DFT results

We ran HSE06 on MgTe [P42/mnm] and found that its calculated band gap Eg is 3.3 eV. In the lab, MgTe (phase not stated) shows a band gap of 3.49 eV.
We ran mBJ on MgAg2ZrSe4 [No. 82] and found that its calculated band gap Eg is 2.0 eV.
When TaMoCo4Al2 [P4/mmm] (-0.75% biaxial strain in the (001) plane) is calculated with MGGAC, the calculated band gap Eg is 0.0 eV.
We ran r2SCAN on MgZn4O5 [No. 71] (under biaxial strain of +2% in the (001) plane) and found that its calculated band gap Eg is 1.8 eV. Experimentally, Zn0.8Mg0.2O (alloy, wurtzite, P63mc) has an optical gap of 3.75 eV (film, 300 K, nominal composition, Mg fraction 0.1725 by EDX, Tauc plot of absorption).
When Pd3TaTeSe7 [Pm] (-1.2% uniaxial strain along [001]) is calculated with r2SCAN+SOC, the calculated band gap Eg is 0.0 eV.
When Sn4H8N2S2 [No. 15] (under biaxial strain of -1% in the (001) plane) is calculated with HSE06, the calculated band gap Eg is 2.5 eV.
We ran optB86b-vdW on Y4P3Bi [No. 65] and found that its calculated band gap Eg is 0.0 eV.
We ran HSE12 on FeCo3Pd [No. 2] (P-1 atomic arrangement with 62% mixed pairs) and found that its calculated band gap Eg is 0.0 eV.
When Cu4AlGa2BS8 [No. 5] is calculated with HSE06, the calculated band gap Eg is 2.8 eV.
We ran LDA on Ru2As3Bi [Pm] and found that its calculated band gap Eg is 0.0 eV.
We ran HSE06 on Na2UF8 [No. 139] (under biaxial strain of +2.4% in the (001) plane) and found that its calculated band gap Eg is 4.9 eV.
We ran HSE06 on AgCuZn4 [C2/m] (-1.5% biaxial strain in the (100) plane) (remark: doubtful: it relaxed to a cell whose proportions differ from the given one's by over 8%) and found that its calculated band gap Eg is 0.0 eV.